{"compound": "orthorhombic RbAg2H3", "space_group": "Immm, orthorhombic", "method": "r2SCAN", "enthalpy of formation [eV/atom]": 0.06}
{"compound": "trigonal Nb2SnSe6", "space_group": "P-3m1, trigonal", "method": "rev-vdW-DF2", "enthalpy of formation [eV/atom]": -0.60}
{"compound": "rhombohedral MgSn3S2Se2", "space_group": "R3m, rhombohedral", "method": "r2SCAN", "enthalpy of formation [eV/atom]": -0.65}
{"compound": "monoclinic Li2RbPSeS3", "space_group": "Cm, monoclinic", "method": "PBEsol", "enthalpy of formation [eV/atom]": -0.94}
{"compound": "LaLuCu2O2Te2", "space_group": "P4mm", "method": "PBEsol", "enthalpy of formation [eV/atom]": -1.85}
{"compound": "orthorhombic La3Bi2S", "space_group": "Immm, orthorhombic", "method": "PBEsol", "enthalpy of formation [eV/atom]": -1.38}
{"compound": "tetragonal Y2ZrInO", "space_group": "P4/mmm, tetragonal", "method": "HSE06", "remark": "doubtful: it includes the strain energy of another functional's geometry", "enthalpy of formation [eV/atom]": -1.36}
{"compound": "orthorhombic Ba3Y", "space_group": "Pmm2, orthorhombic", "method": "HSE06", "enthalpy of formation [eV/atom]": 0.25}
{"compound": "rhombohedral TiW2N3", "space_group": "R32, rhombohedral", "method": "OFR2", "enthalpy of formation [eV/atom]": -1.00}
{"compound": "trigonal Sr2CaTe3", "space_group": "P-3m1, trigonal", "method": "SOGGA", "enthalpy of formation [eV/atom]": -1.65}
{"compound": "Mo3Rh2Pt", "space_group": "P-6m2", "method": "MACE-MPA-0 (machine-learned potential)", "enthalpy of formation [eV/atom]": -0.12}
{"compound": "orthorhombic Hf3NbCN3", "space_group": "Amm2, orthorhombic", "method": "r²SCAN+D3(BJ)-ATM", "enthalpy of formation [eV/atom]": -1.61}
{"compound": "LaNbO4", "space_group": "P2/c", "method": "PBEsol", "enthalpy of formation [eV/atom]": -3.21}
{"compound": "orthorhombic Ti3VC3N", "space_group": "Amm2, orthorhombic", "method": "SevenNet-l3i5 (machine-learned potential)", "enthalpy of formation [eV/atom]": -1.02}
{"compound": "monoclinic InB3P4", "space_group": "Cm, monoclinic", "method": "HSE06", "enthalpy of formation [eV/atom]": -0.09}
{"compound": "Fe2CoIr6", "space_group": "P-31m", "method": "HSE06", "enthalpy of formation [eV/atom]": -0.10}